Computed values

At the ωB97M-V/C-PCM//B3LYP-D4 level, the aqueous cleavage of the Si-O bond of Si(OH)F2-OSiH3 (a cluster model of SiO2) by water (4 further explicit waters, in pure water, associative path) (remark: this method missed its lab check) shows a Gibbs free energy of the reactant complex relative to the separated reactants at 25 °C of 22.3 kJ/mol, a G(TS1) − G(separated reactants) for Si–O formation at 25 °C of 35.9 kJ/mol, a free energy of intermediate 1 (adduct) at 25 °C with respect to the separated reactants of 26.6 kJ/mol, a ΔG‡(TS2, H transfer) measured from the separated reactants at 25 °C of 40.7 kJ/mol, a Gibbs free energy of the second intermediate (adduct) relative to the separated reactants at 25 °C of 32.8 kJ/mol and a free energy of the H-transfer transition state TS3 relative to the isolated reactants at 25 °C of 55.0 kJ/mol.

According to r2SCAN+rVV10, a shorted capacitor of tetragonal (P42/nmc) ZrO2 (100) between O-ended RuO2(100) electrodes (8 cation planes thick, clamped to the polar phase's lattice, pseudocubic indices, fourfold axis in the plane along the polar phase's long axis, rutile RuO2 strained to fit the film, single domain, at the wider of its two interfaces) (remark: not checked against measurements; an electrode reconstructed; an interface reacted) has an interlayer spacing between the last cation layer of the film and the first electrode layer of 1.67 Å, an interface-plane rumpling on the electrode side of 0.37 Å, a Bader charge per unit area of the electrode half nearer the interface of -1.31 e/nm², an average atoms-in-molecules (AIM) charge q(O) of the film's outermost oxygen of -1.13 e and a furthest extent of the film's oxygen beyond its last cation layer towards the electrode of 1.11 Å.

At the HSE06 ΔSCF on r2SCAN+rVV10 geometries level, a Si atom (bonded to 4 Cl, and to O of the surface) of intact adsorbed SiCl4 on OH-terminated m-HfO2(001) (7.6 bridging OH nm⁻²) (adsorbed at an areal density of 0.95/nm²) (remark: not checked against measurements) shows a XPS chemical shift of Si 2p3/2 vs. Si bonded to 4 Cl in SiCl4(g) of -1.53 eV.

At the r2SCAN on r2SCAN+rVV10 geometries level, hexagonal 2H-MoTe2 (P63/mmc) with Te sites 2.08% occupied by Sb (5.4×10²⁰ dopants/cm³) (layered bulk, neutral dopants in a periodic supercell, undoped r2SCAN+rVV10 lattice parameters, without SOC) (remark: not checked against measurements) shows a number of free holes per dopant atom of 1.

At the rev-vdW-DF2 on r2SCAN+rVV10 geometries level, the reaction Si-F + H2S → Si-SH + HF of one molecule with one Si-F bond in fluorine-doped silicate glass (SiOF) with 7 at% F (Si36F8O68 supercell) (for a single site chosen for its low-energy transition state, bond length 1.58 Å, the Si under attack bound to 1 F and 3 O and the departing F to 1 Si) (remark: not checked against measurements; the glass is a bond-switching model) shows an energy of the pre-reaction complex relative to the gas-phase molecule and the bare glass of -0.46 eV.

According to r2SCAN, a Ga atom (bonded to 5 O at 1.86 to 2.10 Å) in amorphous indium gallium zinc oxide with an atomic ratio of In:Ga:Zn = 1:3:2 (pristine, quenched model 6) (remark: such values missed their lab check; a learned potential made the glass) has a NQCC C_Q for Ga-71 of -16.4 MHz and a quadrupolar asymmetry of 0.60.

At the ωB97M-V//ωB97X-D3(BJ) level, gas-phase ligand exchange between SnH3(CH3) and SiH4 to form SnH4 and SiH3CH3 (remark: not checked against measurements) shows a H(products) − H(reactants) at 298 K of -19.7 kJ/mol, a ΔrG(100 °C, 1 bar) of -18.1 kJ/mol, a ΔrG(200 °C, 1 bar) of -17.7 kJ/mol, a ΔrG(300 °C, 1 bar) of -17.4 kJ/mol and a ΔrG(400 °C, 1 bar) of -17.1 kJ/mol.

At the r2SCAN+rVV10//rev-vdW-DF2 level, the reaction Ni(CH2CHCH2)2* → Ni(CH2CHCH2)* + CH2CHCH2* on Si-terminated NiSi2(111) precovered with 15.6 Ni per nm² (1.15 nm² cell) (remark: this method puts whole depositions too far uphill; an adsorbed state may be short-lived) shows a reaction energy at infinite separation of the adsorbed species of -0.11 eV.

At the BEEF-vdW on rev-vdW-DF2 geometries level, an ordered monolayer of the carboxylic acid C12H25NO2 (R-COOH → RCOO* + H*, R = 11-aminoundecyl, H* on a surface anion) on bare rutile TiO2(110) (5.23 molecules per nm², 2 per cell) (remark: not checked against measurements; sensitive to the slab's thickness; not every molecule is bonded to the surface; protons moved, so the layer isn't quite the equation's product) shows a ΔE_rxn per molecule (vs uncoated surface + gas, negative if favourable) of -1.68 eV.

At the HISS level, N_O + H near the interface of amorphous Al2O3 on amorphous InGa3Zn2O8 (2.5 angstroms inside the InGa3Zn2O8 (amorphous) from interface 1) (remark: one site in one model; the passivant doesn't stay bonded at the defect; includes a wider rearrangement of the stack; an unsure charge correction; the same calculation in HSE06 missed its lab check) shows a thermodynamic charge-state transition energy (+6/0) measured from the valence band top of amorphous InGa3Zn2O8 of 2.66 eV and a thermodynamic charge-state transition energy (+5/0) measured from the valence band top of amorphous InGa3Zn2O8 of 2.63 eV.

According to PBEsol on r2SCAN geometries, an extra Mo atom in amorphous SiOₓ with x = 1.75 (Fermi level at the middle of the band gap) (remark: not checked against measurements; the glass is a bond-switching model; no lower charge was tried) has a stable charge state q of 0.00 e.

According to LDA, S-alloyed anatase TiO2 with 1 S on the O sublattice per 16 formula units (stress-free, space group Pm, the ideal anatase cell's axes a ≤ b) (remark: not checked against measurements; functionals give different space groups) has an a of 3.746 Å, a b of 3.774 Å, a c lattice parameter of 9.522 Å, a cell volume per formula unit of 33.65 Å^3 and a max. cell-angle deviation from 90° of 0.4 degrees.

According to LAK on r2SCAN geometries, a Zn atom (bonded to 4 O; 3.94 Å from the defect) at interstitial H (charge -1; as H on metal; nearest metals Ga at 1.6 Å, In at 2.2 Å, Zn at 2.6 Å, Zn at 2.7 Å and Ga at 3.6 Å) in amorphous indium gallium zinc oxide with an atomic ratio of In:Ga:Zn = 1:1:2 (remark: such values missed their lab check; a learned potential made the glass; usually not the lowest form at this charge; includes a lasting rearrangement of the glass) has a ⁶⁷Zn NMR quadrupolar coupling parameter C_Q of -19.1 MHz.

According to r2SCAN molecular dynamics, the recoil ejection of Si(NH2)2 from the surface of HF-modified (1.7 nm⁻²) reconstructed a-Si3N4 surface with NH2 and NH (individual trajectory after a 13.83 eV surface-normal kick toward the vacuum on Si(NH2)2 as a whole, linked to the slab by 2 Si–N bonds, its Si located 1.98 Å below the uppermost atom, 1.16 nm² cell at 0 K) (remark: a learned potential made the glass) has a maximum retarding force on the recoiling Si(NH2)2 fragment of 8.01 eV/Å, a distance risen by the Si(NH2)2 when the restoring force peaks of 0.850 Å, a polar emission angle of Si(NH2)2 on clearing the surface of 15 degrees, an in-plane centre-of-mass kinetic energy of the Si(NH2)2 group as it comes free of 0.04 eV, a rotational and vibrational kinetic energy of Si(NH2)2 on leaving the surface of 0.96 eV and a substrate kinetic energy as Si(NH2)2 escapes from the surface of 3.05 eV.

At the r2SCAN level, an In atom (bonded to 7 O at 2.09 to 2.50 Å) in amorphous indium gallium zinc oxide with an atomic ratio of In:Ga:Zn = 4:1:1 (pristine, quenched model 6) (remark: such values missed their lab check, which had only other elements; a learned potential made the glass) shows a ¹¹⁵In C_Q of -233 MHz and a quadrupolar asymmetry of 0.50.

According to binary-encounter-Bethe (BEB) theory on G0W0 levels//ωB97X-D3(BJ), gaseous SiEt3Cl (name: chlorotriethylsilane) (remark: not checked against measurements) has a σ_ion (total, electron impact, 100 eV) of 24.0 Å², a σ_ion (total, electron impact, 200 eV) of 18.6 Å², a σ_ion (total, electron impact, 500 eV) of 10.7 Å² and a σ_ion (total, electron impact, 1000 eV) of 6.41 Å².